Calculations on Al2CuZr8 (P4/mmm) with r²SCAN yield a width of the energy range where the principal components of Re ε differ in sign of 0.00 eV and a mean ε2 over 800–2500 nm (interband only, no Drude term) of 51.
Calculations on CuRhLaCa (Amm2) with r²SCAN yield a width of the energy range where the principal components of Re ε differ in sign of 0.00 eV and a mean ε2 over 800–2500 nm (interband only, no Drude term) of 29.